rutile-type TiO2, -0.5% biaxially strained (001) layer, P42/mnm symmetry, axes in the ideal rutile setting, a ≤ b
functional: DFT-PBEsol
remark: the same calculation in PBEsol on the r2SCAN+rVV10 structure missed its lab check; its symmetry isn't settled
a-axis high-frequency permittivity ε_∞: 7.40
high-frequency dielectric constant along b: 7.40
electronic (ion-clamped) permittivity along c: 8.82

rutile TiO2 with 2 Ti replaced by Al and 1 oxygen vacancy in a supercell of 12 formula units, single SQS, zero stress, space group P1, ideal rutile axes with a ≤ b
functional: PBEsol on r2SCAN+rVV10 geometries
remark: this method missed its lab check
a-axis high-frequency permittivity ε_∞: 6.39
high-frequency dielectric constant along b: 6.36
electronic (ion-clamped) permittivity along c: 7.26